Computed values

When [Ba(C<sub>2</sub>O<sub>4</sub>)(H<sub>2</sub>O)<sub>8</sub>] in water (tricapped trigonal prismatic, singlet, ligand bound by 1 carboxyl O; ligand, in any protonation state: oxalate) is calculated with B3LYP-D4/C-PCM with 12 explicit outer waters, the avg. d(Ba–O_carboxyl) is 2.859 Å, the mean Ba–O(aqua) distance is 2.911 Å, the number of solute–outer water hydrogen bonds with the solute as donor is 13 and the number of hydrogen bonds accepted from outer-sphere water molecules is 10.